We ran TPSS on hcp Ag [P63/mmc] (+2% biaxial strain in the (11-20) plane) and found that its density of states within about 0.2 eV of the Fermi energy is 0.281 states/eV per atom and its avg. Fermi velocity v_F is 13.66 10⁵ m/s.
When Be4CdS2Se3 [Imm2] (-3% uniaxial strain along [010]) is calculated with DFT (PBEsol), the average volume per atom is 17 Å³ per atom.
We ran DFT (r2SCAN) on CuAuZr4 [Cmmm] (remark: without LO-TO splitting) and found that its maximum zone-center phonon frequency (no LO-TO splitting) is 214 1/cm.
We ran SevenNet-0 (machine-learned potential) on Ni2NbCd [P4/mmm] (on the lattice of CdNbPt2) and found that its lowest optical phonon frequency at Γ (imaginary shown as negative) is 43.85 1/cm.